First-principles data

SrPt2B [P3212] was studied in MN12-SX, where its DOS within ~0.4 eV of E_F equals 0.296 states/eV per atom.